Calculated properties

cubic KTlMg<sub>2</sub>F<sub>6</sub> [Fm-3m]; HSE06; magnetic moment: 0.0 μB/atom
triclinic UO<sub>3</sub> [P-1]; r²SCAN+rVV10; magnetic moment: 0.0 μB/atom
Co6Ga5Ge2 [R-3m]; r²SCAN; magnetic moment: 0.0 μB/atom
NbNi3Zn2Sb3 [Imm2]; GGA-PBE; magnetic moment: 0.0 μB/atom
monoclinic RuSi<sub>4</sub>P<sub>4</sub> [P2<sub>1</sub>]; r²SCAN; magnetic moment: 0.0 μB/atom
orthorhombic HgCo<sub>2</sub>O<sub>4</sub> [Pmma]; GGA-PBE; magnetic moment: 0.0 μB/atom
tetragonal GdIr<sub>2</sub>Ge<sub>2</sub> [I4/mmm]; r²SCAN; magnetic moment: 0.0 μB/atom
LuAcCl6 [Pmma]; r²SCAN+rVV10; magnetic moment: 0.0 μB/atom
ThIrAs [P213]; r²SCAN; magnetic moment: 0.0 μB/atom
hexagonal Fe<sub>3</sub>Sn<sub>2</sub>Sb [P6/mmm]; GGA-PBE; magnetic moment: 0.0 μB/atom
monoclinic CuAuI<sub>4</sub> [C2/c]; GGA-PBE; magnetic moment: 0.0 μB/atom
CsRb2Rh [Fm-3m]; r²SCAN; magnetic moment: 0.0 μB/atom
rhombohedral CaEu<sub>4</sub>N<sub>3</sub> [R3m]; r²SCAN (remark: the magnetic order is undecided); magnetic moment: 0.0 μB/atom
cubic UVF<sub>6</sub> [Fm-3m]; r²SCAN+U; magnetic moment: 0.6 μB/atom
rhombohedral LuF<sub>3</sub> [R-3]; GGA-PBE; magnetic moment: 0.0 μB/atom
TmAgTe2 [P6_3mc]; r²SCAN+rVV10 (remark: 4f moments left out); magnetic moment: 0.0 μB/atom
MnIrAs [P21/m]; r²SCAN (remark: the magnetic order is undecided); magnetic moment: 0.0 μB/atom
orthorhombic BeCO<sub>3</sub> [Ama2]; r²SCAN; magnetic moment: 0.0 μB/atom
La4Ni3 [I-43d]; GGA-PBEsol; magnetic moment: 0.0 μB/atom
Na2W2O7 [Cm]; r²SCAN+U; magnetic moment: 0.0 μB/atom
BaCaMn2O6 [P-62c]; r²SCAN+U; magnetic moment: 0.0 μB/atom
monoclinic Na<sub>2</sub>(OH)Br [P2<sub>1</sub>/m]; GGA-PBE; magnetic moment: 0.0 μB/atom
rhombohedral ScCrS<sub>3</sub> [R-3]; r²SCAN; magnetic moment: 0.6 μB/atom
cubic Mn<sub>2</sub>RhGe [F-43m]; r²SCAN (remark: the magnetic order is undecided); magnetic moment: 0.1 μB/atom
hexagonal Cs<sub>2</sub>Ni<sub>2</sub>I<sub>3</sub>Br<sub>3</sub> [P6<sub>3</sub>/mmc]; r²SCAN+rVV10; magnetic moment: 0.0 μB/atom
HfFe [Pm-3m]; r²SCAN; magnetic moment: 0.0 μB/atom
hexagonal KCu<sub>2</sub>Au<sub>3</sub> [P6/mmm]; r²SCAN; magnetic moment: 0.0 μB/atom
cubic AgTl<sub>3</sub> [Pm-3m]; r²SCAN; magnetic moment: 0.0 μB/atom
Rb2MgPb [P4/nmm]; r²SCAN; magnetic moment: 0.0 μB/atom
Mo3AsSe3 [P63/m]; GGA-PBE; magnetic moment: 0.1 μB/atom
monoclinic SrCoF<sub>4</sub> [C2/c]; PBE+U; magnetic moment: 0.0 μB/atom
tetragonal AuI [P4<sub>2</sub>/ncm]; r²SCAN+D3; magnetic moment: 0.0 μB/atom